DFT results

Crystal; Symmetry; System; Method; Remark; Result; measured
Sc2Mn2O7; Fd-3m; Re substituting for Mn, 1 in 8; HSE; -; "a 9.620 angstrom; average of the 6 shortest interatomic distances from the doping site 1.970 angstrom; relative variation of the volume per atom 2.168 %"; -
PoSbBr; P3m1; sheet, 2 layers; rVV10; doubtful: the gap is so narrow that the bands may be inverted; electron effective mass m* 0.29 m₀; -
NiCo6Si7; C2/m, #12; neutral boron in an interstitial position, relative to the pure elements, supercell of 28 atoms; PET-OMat-S (machine-learned potential); doubtful: the cells may differ in a second way, such as a distortion that only some of them made, so their differences needn't come from the stated change; formation energy 1.30 eV; -
CuAuSeS3; P2_1/m, #11; (001) slab, 15.3 Å slab; HSE03+SOC; -; conduction band minimum below the vacuum level 4.38 eV; -
NbW6Mo; P4/mmm; neutral W vacancy (site 3 of 3), 32-atom cell; HSE; -; electronic density of states near the Fermi level (within about 0.4 eV) 0.399 states/eV per atom; -
Al3CuPd4; P4/mmm, #123; (110) slab, 8.6 Å slab; r²SCAN; -; computed energy gap 0.00 eV; -
AuSbTe2; Cmmm, #65; iodine atom occupying a tellurium lattice site, substituted fraction x = 1/16; HSE; -; electronic density of states near the Fermi level (within about 0.4 eV) 0.374 states/eV per atom; -
Ga5Sb3Se3; Pmm2, #25; -; r²SCAN; -; E_f -0.41 eV per atom; -
ordered BaAg2Ga1.5Al0.5; C222, #21; neutral aluminum antisite on the silver site (site 1 of 3), 30-atom simulation cell; AM05; -; electronic density of states near the Fermi level (within about 0.4 eV) 0.556 states/eV per atom; -
Sc4GeS3; I4/mmm, #139; (100) slab, 5.2 Å slab; HSE; -; computed energy gap 0.00 eV; -
Hg2MgSeTe2; Cm, #8; (010) slab, 9.0 Å slab; GGA-PBEsol; -; E_surf 0.22 J/m2; -
Cu4Y3Ge4; Immm, #71; -; r²SCAN; -; atomic volume 17.5 Å^3/atom; -
HgCsFCl2; P2_1/m, #11; (010) slab, 4.5 Å slab; sX-LDA; doubtful: the cells may differ in a second way, such as a distortion that only some of them made, so their differences needn't come from the stated change; conduction band minimum below the vacuum level 2.89 eV; -
ordered ZrPtSe3.5Te0.5; P3m1, #156; scandium atom occupying a zirconium lattice site (site 1 of 2), substituted fraction x = 1/6; rev-vdW-DF2; -; substitutional energy -0.34 eV; -
SnZn2Au8; C2/m, #12; (110) slab, 7.7 Å slab; mBEEF; -; electronic density of states near the Fermi level (within about 0.2 eV) 0.299 states/eV per atom; -
ordered CuGa0.5Al0.5Te2; I-42m, #121; mercury atom occupying a copper lattice site, substituted fraction x = 1/8; GGA-PBEsol; doubtful; substitutional energy 0.46 eV; -
ordered Mg0.5Cd0.5I2; P2/m, #10; -; DFT-LDA; -; electron effective mass m* 0.33 m₀; -
V3Si4Ge2; C2, #5; -; r²SCAN; -; "electronic density of states near the Fermi level (within about 0.4 eV) 0.451 states/eV per atom; energy of mixing ΔE_mix (reference states: VSi2 and VGe2, both in space group P6222) 29.25 meV atom⁻¹"; -
Al2CoTa; P4/mmm, #123; (110) slab, 12.0 Å slab; r²SCAN; -; magnetic moment 0.18 μB/atom; -
Ca3Zn; Pnma; (010) surface, 9.9 Å film; r²SCAN; -; work function φ 2.64 eV; -
IrIn2; Fm-3m; -; r2SCAN+D3(BJ)-ATM+SOC; -; electronic density of states near the Fermi level (within about 0.4 eV) 0.466 states/eV per atom; -
Sn4Cu4PdNi7; Pmmm, #47; -; MS1; doubtful: it includes the strain energy of another functional's geometry; E_f -0.13 eV per atom; -
coesite (SiO2); -; zinc atom occupying a silicon lattice site (site 1 of 2), substituted fraction x = 1/8; GW (G0W0@r2SCAN); -; "computed largest energy gap near the Fermi level 5.139 eV; computed occupied-unoccupied gap 0.815 eV"; undoped SiO2 (phase not stated): band gap 9.0 eV (300 K)
AgYLaCa; P4mm, #99; (110) slab, 12.8 Å slab; HSE; -; electronic density of states near the Fermi level (within about 0.2 eV) 0.782 states/eV per atom; -